Calculated properties

At the r²SCAN level, Sr3Al2O6 [C2/m] shows a magnetization M of 0.00 μB/atom.

According to PBEsol+DMFT at 600 K with a fixed double counting, monoclinic RbCr3S5 [C2/m] has a smaller of the magnetic-ion shares of the valence and conduction band edge states in DMFT, taken as 0 when no gap exists or a wide band sets it of 47 %.